Computed values

With DFT (r2SCAN), we obtain for Ag3 Ba3 Sn8 (C2/m) a number of 5p electrons per tin atom in filled states of 2.9 and a normalized first moment of the occupied Sn 5p projected density of states about EF of -2.72 eV. Calculations on Ca3 N6 Pu2 Th1 (C2/m) with DFT (r2SCAN) yield a number of 6d electrons per thorium atom in filled states of 1.8, a normalized first moment of the occupied Th 6d projected density of states about the VBM of -2.84 eV, a number of 5f electrons per thorium atom in filled states of 0.6, a normalized first moment of the occupied Th 5f projected density of states about the VBM of -2.04 eV, a number of 6d electrons per plutonium atom in filled states of 1.7 and a normalized first moment of the occupied Pu 6d projected density of states about the VBM of -2.96 eV.